1. BaAl₂SnO₆ in P4/mmm, tetragonal, at 12 GPa: HSE06 hybrid DFT calculated bandgap energy 0.8 eV
2. C₁₈H₈B₂N₄O₄ in P1̄, triclinic, at 2 GPa: optB86b-vdW calculated bandgap energy 0.4 eV
3. SrZrN₂ in I4̄2d, tetragonal, at 1.5 GPa: DFT-LDA calculated bandgap energy 2.1 eV
4. PbSnTe₂ in P4/mmm, tetragonal: TPSS calculated bandgap energy 0.2 eV
5. ZrWMo₂S₈ in P6̄m2, hexagonal: r2SCAN+D3(BJ) calculated bandgap energy 0.0 eV
6. CoNiAl12 in P-1: GAM calculated bandgap energy 0.0 eV
7. Li₂TiCl₆ in P3̄1m, trigonal, lattice fixed to that of Li₂TiBr₆: HSE06+D3 calculated bandgap energy 3.6 eV
8. HfSnPtS₆ in P3̄1c, trigonal: sX-LDA calculated bandgap energy 1.7 eV